Within HSE06 hybrid DFT, substitutional molybdenum on the zirconium site in rhombohedral Pb₂ZrTiO₆ (lead zirconate titanate 50/50) in No. 160 (remark: less sure for a partly filled d or f shell; the carriers may be the host's own; a charge may not be stable; the host's gap is unsure) is found to have a (3−/−) transition level above the valence band of 3.20 eV and a (3−/−) transition level below the conduction band of 0.73 eV.

the pre-reaction complex for the gas-phase abstraction reaction GaF₃ + SiH₃ → GaF₂ + SiH₃F (total electron spin 1/2) was studied in PW6B95-D3(BJ)//ωB97X-D3(BJ) (remark: not checked against measurements), where its H − H(separated reactants) at 298 K equals -50.7 kJ mol⁻¹.